- wurtzite AlN (space group P63mc, hexagonal), (V(N) + Be(Al)) complex, charge +1, spin 1/2, about Cs symmetry, nucleus: Al with 4 N at 1.88 to 1.91 Å, 3.11 Å from the atom with the most spin: DD-PBE0 on HSE06 geometries ²⁷Al C_Q -2.72 MHz, ∫(ρ↑ − ρ↓) dV over the atom's Voronoi cell 0.005 electrons
- α-Al2O3 (space group R-3c), C on Al's site next to F on O's site, charge +1, spin 1/2, about C1 symmetry, nucleus: Al with 5 O at 1.83 to 2.13 Å and 1 F at 1.85 Å, 3.17 Å from the atom with the most spin: r2SCAN on HSE06 geometries ²⁷Al C_Q -6.58 MHz, ∫(ρ↑ − ρ↓) dV over the atom's Voronoi cell 0.008 electrons